First-principles data

Na3Li3Cu5F21 (space group P321) by r2SCAN+U -> average volume per atom 13 Å³/atom
zinc-blende FeN by PBEsol -> volumetric mass density 6.38 g/cm³, formation energy with respect to competing phases -158 meV per atom, total density of states (TDOS) at EF 0.62 per eV per atom
BeCo₄Pd₆Pt₄ (space group I4/mmm, No. 139) by PBEsol -> G 85 GPa, Young's modulus 226 GPa
Cr6PdGa4 (space group Cmc21), (041) surface by r2SCAN -> surface energy σ 1.7 J m-2
Ba₂CrO₆Ru (space group P6₃mc, No. 186) by r2SCAN -> volumetric mass density 6.37 g/cm³, cohesive energy per atom 5.42 eV per atom
N₂NiTa (space group C2/m, No. 12) by PBEsol+DMFT at 600 K -> magnetic-ion contribution to the states at the poorer edge of the DMFT gap (0 if there is no gap or a wide band sets it) 0.00 %
BaSrHf2N4 (space group P21) by r2SCAN -> average volume per atom 20 Å³/atom
Fe₉Mg₃O₁₆ (space group P2, No. 3) by r2SCAN+U -> volumetric mass density 4.67 g/cm³, formation energy with respect to competing phases -1 meV per atom
rock-salt HPd by r2SCAN -> net magnetic moment μ 0.0 Bohr magnetons per atom
Bi₂Cu₄O (space group C2/m, No. 12) by r2SCAN+rVV10 -> average volume per atom 16 Å³/atom
CoMn₃ScZr (space group Cmc2₁, No. 36) by PBEsol+DMFT at 600 K with a fixed double counting, paramagnetic -> Eg (DMFT, paramagnetic) 0.0 eV, ratio of the DMFT effective mass to the band mass 3.06, electronic specific heat coefficient γ per formula unit from dynamical mean-field theory 79.2 mJ/(mol K²), instantaneous local moment (DFT+DMFT) 2.73 μB, DMFT persistent local moment 1.91 μB
AsIPb₂ (space group R3̄m, No. 166) by r2SCAN+rVV10 -> net magnetic moment μ 0.0 Bohr magnetons per atom
LuGa3O6 (space group R-3m) by r2SCAN -> average volume per atom 11 Å³/atom
Mo₃Te₅ (space group Cm, No. 8) by r2SCAN+rVV10 -> volumetric mass density 7.46 g/cm³, formation energy with respect to competing phases 43 meV per atom, cohesive energy per atom 4.07 eV per atom, total density of states (TDOS) at EF 0.26 per eV per atom
MgNi₄S₅ (space group Amm2, No. 38) by r2SCAN+rVV10 (remark: the magnetic order is undecided) -> net magnetic moment μ 0.0 Bohr magnetons per atom
FeGaInN₄Y (space group R3m, No. 160) by r2SCAN -> highest magnetic moment on any atom 3.43 μB, net magnetization 0.00 T, energy change from FM to the most stable non-FM ordering -291 meV per magnetic atom
rock-salt CoO by r2SCAN+U -> volumetric mass density 6.43 g/cm³, formation energy with respect to competing phases -75 meV per atom; vs experiment: density 6.45 g/cm³ (halite, calculated from molar volume)
AlGaMnTe₄ (space group Pmn2₁, No. 31) by HSE06 -> calculated minimum vertical gap between the valence and conduction bands 1.28 eV
LuOsTe₄Tm₄ (space group P1̄, No. 2) by r2SCAN+rVV10 -> average volume per atom 28 Å³/atom
Ba₃RhSe₅ (space group P1̄, No. 2) by r2SCAN -> net magnetic moment μ 0.0 Bohr magnetons per atom
La2AlCr2N5 (space group P-1) by r2SCAN -> highest magnetic moment on any atom 2.31 μB, net magnetization 0.00 T, absolute DOS spin polarization at EF 0.00 %
Mn₄NbSc (0001) (space group R3m, No. 160) by r2SCAN+rVV10 -> surface energy σ 2.1 J m-2
orthorhombic MgN₂Sn (120) by r2SCAN -> ionisation energy 4.7 eV
MgSiF6 (space group R-3) by r2SCAN+rVV10 -> bulk modulus B 39 GPa
Fe₄HfSi₂ (space group P4₂/mnm, No. 136), treated as non-magnetic by r2SCAN -> volumetric mass density 8.96 g/cm³, cohesive energy per atom 5.06 eV per atom, total density of states (TDOS) at EF 1.202 per eV per atom
BaSe₆SnY₂ (space group C2/m, No. 12) by r2SCAN -> formation enthalpy -1.7 eV per atom
Ca₃IrO₅ (space group Amm2, No. 38) by r2SCAN (remark: the magnetic order is undecided) -> highest magnetic moment on any atom 0.49 μB, net magnetization 0.05 T, absolute DOS spin polarization at EF 33 %, energy change from FM to the most stable non-FM ordering -1 meV per magnetic atom
Se₈V₇ (space group P3̄m1, No. 164) by r2SCAN+D4 -> formation enthalpy -1.0 eV per atom
HgO₇Sb₂Sr (space group Imma, No. 74) by HSE06 -> formation enthalpy -1.6 eV per atom
GaLa₃P₄ (space group R3̄m, No. 166) by r2SCAN+rVV10 -> formation enthalpy -1.3 eV per atom
Y2Ge (space group R-3) by r2SCAN (remark: the magnetic order is undecided) -> highest magnetic moment on any atom 0.15 μB, net magnetization 0.01 T, absolute DOS spin polarization at EF 8 %, energy change from FM to the most stable non-FM ordering -1 meV per magnetic atom
CoAl2Se4 (space group P21/c) by r2SCAN+rVV10 -> highest magnetic moment on any atom 2.28 μB, net magnetization 0.00 T, energy change from FM to the most stable non-FM ordering -96 meV per magnetic atom